Calculated properties

| crystal | method | remark | adatom–surface atom exchange barrier, Eex [eV] |
|---|---|---|---|
| a single W adatom on Cu(100) with Ir in a quarter of its top layer | RPBE | not checked against measurements; the adatom is metastable, as it's lower once it enters or rearranges the surface; it may sink or react before it hops; the adatom is partly embedded, or the surface buckles under it; the added element's arrangement is assumed | 0.233 |
| single W adatom on the Al_0.75Ru_0.25 top layer of Al(111) | DFT (PBEsol) | not checked against measurements; a lower route may have been missed; a lower site may have been missed; the adatom is metastable, as it's lower once it enters or rearranges the surface; the adatom is partly embedded, or the surface buckles under it; probably depends on the cell's size; functionals disagree on its spin; the added element's arrangement is assumed | 0.046 |